Computed values

InGaZnO4 in a low-density amorphous state at 5.53 g/cm³, Zn atom (bonded to 4 O; 3.18 Å from the defect) at an O vacancy holding one H (charge -1; as H on metal; the missing O was bonded to 1 Ga and 2 Zn; nearest metals Ga at 1.6 Å, Zn at 2.4 Å, Zn at 2.8 Å, Zn at 3.3 Å and Ga at 3.3 Å) by HSE06 on r²SCAN geometries (remark: such values missed their lab check; a learned potential made the glass; metals trap two of the electrons, and in HSE06 such forms are almost never as stable as charge +1) → ⁶⁷Zn quadrupole coupling constant (C_Q) -23.0 MHz
amorphous mixed oxide of indium, gallium and zinc in the atomic proportions 1:2:1, Zn atom (bonded to 5 O; 3.79 Å from the defect) at an O vacancy holding one H (charge -1; as H on metal; the missing O was bonded to 3 In and 1 Ga; nearest metals Ga at 2.3 Å, In at 2.3 Å, In at 2.4 Å, In at 2.5 Å and Zn at 3.1 Å) by HSE06 on r²SCAN geometries (remark: such values missed their lab check; a learned potential made the glass; it may ionize in a larger cell; metals trap two of the electrons, and in HSE06 such forms are almost never as stable as charge +1; includes a lasting rearrangement of the glass) → ⁶⁷Zn quadrupole coupling constant (C_Q) 22.0 MHz
amorphous mixed oxide of indium, gallium and zinc in the atomic proportions 1:1:2, Zn atom (bonded to 4 O; 3.86 Å from the defect) at an O vacancy (charge 0; the missing O was bonded to 1 In and 2 Ga; nearest metals Ga at 1.5 Å, Ga at 1.6 Å, In at 2.3 Å, Zn at 3.1 Å and Ga at 3.4 Å) by LAK on r²SCAN geometries (remark: such values missed their lab check; a learned potential made the glass) → ⁶⁷Zn quadrupole coupling constant (C_Q) -22.0 MHz
amorphous mixed oxide of indium, gallium and zinc in the atomic proportions 5:1:3, Zn atom (bonded to 5 O at 2.04 to 2.23 Å), defect-free, quenched sample 2 by HSE06 on r²SCAN geometries (remark: such values missed their lab check; a learned potential made the glass; the sign means little, as η is near 1) → ⁶⁷Zn quadrupole coupling constant (C_Q) -12.6 MHz
amorphous mixed oxide of indium, gallium and zinc in the atomic proportions 3:1:2, Zn atom (bonded to 4 O; 3.66 Å from the defect) at interstitial H (charge -1; as H on metal; nearest metals In at 1.7 Å, In at 3.1 Å, In at 3.3 Å, Ga at 3.6 Å and Zn at 3.7 Å) by HSE06 on r²SCAN geometries (remark: such values missed their lab check; a learned potential made the glass; usually not the lowest form at this charge) → ⁶⁷Zn quadrupole coupling constant (C_Q) 28.1 MHz
amorphous mixed oxide of indium, gallium and zinc in the atomic proportions 2:1:3, Zn atom (bonded to 4 O; to 5 O without the defect; 2.02 Å from the defect) at an O vacancy (charge 0; the missing O was bonded to 1 In, 2 Ga and 1 Zn; nearest metals Ga at 1.5 Å, In at 1.9 Å, Zn at 2.0 Å, Ga at 2.4 Å and In at 3.2 Å) by LAK on r²SCAN geometries (remark: such values missed their lab check; a learned potential made the glass) → ⁶⁷Zn quadrupole coupling constant (C_Q) 13.6 MHz
amorphous Ga-Zn oxide (Ga:Zn = 1:2), Zn atom (bonded to 4 O; 2.48 Å from the defect) at interstitial H (charge +1; as a hydroxyl; nearest metals Zn at 2.5 Å, Zn at 2.7 Å, Zn at 2.8 Å, Ga at 2.8 Å and Ga at 3.1 Å) by HSE06 on r²SCAN geometries (remark: such values missed their lab check; a learned potential made the glass; includes a lasting rearrangement of the glass) → ⁶⁷Zn quadrupole coupling constant (C_Q) 16.3 MHz
amorphous mixed oxide of indium, gallium and zinc in the atomic proportions 4:2:3, Zn atom (bonded to 4 O at 1.89 to 2.19 Å), defect-free, quenched sample 1 by HSE06 on r²SCAN geometries (remark: such values missed their lab check; a learned potential made the glass) → ⁶⁷Zn quadrupole coupling constant (C_Q) -27.2 MHz
amorphous In-Ga-Zn oxide (In:Ga:Zn = 1:1:4), Zn atom (bonded to 4 O at 1.95 to 2.05 Å), defect-free, quenched sample 1 by LAK on r²SCAN geometries (remark: such values missed their lab check; a learned potential made the glass) → ⁶⁷Zn quadrupole coupling constant (C_Q) 19.1 MHz
amorphous In-Ga-Zn oxide (In:Ga:Zn = 5:1:6), Zn atom (bonded to 4 O; 3.98 Å from the defect) at interstitial H (charge +1; as a hydroxyl; nearest metals Zn at 2.5 Å, Zn at 2.6 Å, In at 2.7 Å, In at 3.0 Å and Zn at 3.3 Å) by HSE06 on r²SCAN geometries (remark: such values missed their lab check; a learned potential made the glass) → ⁶⁷Zn quadrupole coupling constant (C_Q) -19.0 MHz
amorphous mixed oxide of indium, gallium and zinc in the atomic proportions 2:2:1, Zn atom (bonded to 5 O; 3.96 Å from the defect) at interstitial H (charge -1; as H on metal; nearest metals Ga at 1.8 Å, In at 2.0 Å, In at 2.7 Å, In at 3.0 Å and Ga at 3.0 Å) by r²SCAN (remark: such values missed their lab check; a learned potential made the glass; usually not the lowest form at this charge; the sign means little, as η is near 1) → ⁶⁷Zn quadrupole coupling constant (C_Q) -9.7 MHz, electric field gradient asymmetry parameter 0.91
amorphous In-Ga-Zn oxide (In:Ga:Zn = 1:3:2), Zn atom (bonded to 4 O at 1.91 to 2.03 Å), defect-free, quenched sample 7 by r²SCAN with semicore states (remark: such values missed their lab check; a learned potential made the glass) → ⁶⁷Zn quadrupole coupling constant (C_Q) -16.3 MHz